Formula  Space group  System  Functional  Remark  Result
CoSi  P213  H trapped at a vacancy of Si, H next to 3 Co, including the vacancy's formation, H taken from H2 gas, removed Si referred to the pure element  RPBE on rescaled r2SCAN geometries  not checked against measurements  solution energy without ZPE correction 2.20 eV; ZPE-corrected solution energy (ZPE from r2SCAN) 2.26 eV
gaseous CoCp(CO)(CNMe)  -  name: carbonyl(cyclopentadienyl)(methyl isocyanide)cobalt  ωB97M-V//ωB97X-D3(BJ)  -  Co 3d component of the MO emptied upon vertical ionization 63 %; C 2p component of the MO emptied upon vertical ionization 24 %; N 2p component of the MO emptied upon vertical ionization 6 %; RMS radius of the orbital vacated by vertical ionization 1.6 Å
bare rutile SnO2(110)  -  ordered monolayer of the amine C10H6F17N (R-NH2 → RNH2*, R = 1H,1H,2H,2H-perfluorodecyl), 1.86 molecules per nm², 2 per cell  r2SCAN+rVV10 on rev-vdW-DF2 geometries  this kind of calculation missed its lab check; sensitive to the slab's thickness; such changes were mostly too negative  change in work function after coating, taken as the vacuum-level step with band bending neglected -1.35 eV
a-Al₂O₃/1L-MoS₂ heterostructure  -  Al atom (bonded to 4 O at 1.81 to 1.85 Å and 1 F at 2.04 Å; bonded to the added F; 3.0 Å into the amorphous Al2O3 from the interface) at an O dangling bond (backed by two Al) with F in place of the O (charge 0; 2.0 Å into the amorphous Al2O3 from the interface) in a stack  HSE06 ΔSCF on HSE06+D3(BJ) geometries  atoms' shifts narrowly missed their lab check; one small model of the interface; the frozen core made Al's shifts 12% off in test molecules  Al 2p chemical shift relative to the same atom in the absence of the defect 0.28 eV
BH₃* on Cl-precovered Rh(211), 5.6 Cl nm⁻²  -  in-plane cell area 1.07 nm²  r2SCAN+rVV10//rev-vdW-DF2  the same calculation in rev-vdW-DF2 missed its lab check on clean surfaces; the slab's lower magnetic state isn't used  energy of adsorption (negative = exothermic) -2.35 eV; shift in adsorption energy vs. the clean surface (positive if weaker) 0.71 eV
H diffusion along the Σ19 (116)[1-10] symmetric tilt grain boundary in bcc Mo  -  -  RPBE  the same calculation in r2SCAN missed its lab check  segregation energy from the Mo lattice interior, most stable bulk site as reference (negative = stable segregation) -0.90 eV
amorphous indium gallium oxide with an atomic In:Ga ratio of 3:1  -  H atom (of a hydroxyl; nearest O at 0.977 and 1.93 Å; its O has In at 2.19 Å (which has 6 O), In at 2.26 Å (7 O), In at 2.26 Å (5 O)) at interstitial H (charge -1; as a hydroxyl; nearest metals In at 2.4 Å, Ga at 2.6 Å, In at 2.6 Å, In at 2.7 Å and In at 2.8 Å)  r2SCAN  such values missed their lab check, which had only other elements; a learned potential made the glass; it may ionize in a larger cell; metals trap two of the electrons, and in HSE06 such forms are almost never as stable as charge +1  ²H quadrupole coupling constant C_Q 0.257 MHz; asymmetry parameter of the nuclear quadrupole interaction 0.04
gaseous MoCl4(NCMe)⁻  -  quartet, anion of: (acetonitrile)tetrachloromolybdenum  r2SCAN-D4//ωB97X-D3(BJ)  -  Eel(doublet) − Eel(quartet) 0.15 eV
HfC (hafnium(IV) carbide)  Fm3̄m, No. 225  Si in an interstitial position (Siᵢ)  RPBE on r2SCAN geometries  not checked against measurements  Si defect formation energy (reference: elemental bulk Si) 5.48 eV
wurtzite ZnO with Si on 2.08% of the cation sites and compensating vacancies on 2.08% of the cation sites  -  stress-free, one quasi-random Zn46SiO48 cell, uniform polarization reversal through the layered hexagonal structure  r2SCAN+rVV10  -  mean distance moved by the anions relative to the cations 1.248 Å; anion effective charge Z_eff averaged over its displacement -1.99 e
bare tetragonal SrTiO3(001), SrO-ended  -  ordered monolayer of the sulfonic acid C6H6O3S (R-SO3H → RSO3* + H*, R = phenyl, H* on a surface anion)  optB88-vdW on rev-vdW-DF2 geometries  this kind of calculation missed its lab check; at one density or more, includes a rearrangement of the surface  most stable coverage by energy per molecule (among 2.2, 3.3 and 4.95) 2.20 molecules/nm²
LaF₃(0001)  -  ligand transfer F* + MoO2Cl2 → Cl* + MoO2FCl, which hands Cl to a top La atom (originally bonded to 9 F), surface area of 1.33 nm² per cell  r2SCAN+rVV10  -  qTS(F) of the reacting atom (Bader) -0.67 e; qTS(Mo) of the reacting atom (Bader) 2.67 e; qTS(Cl) of the reacting atom (Bader) -0.74 e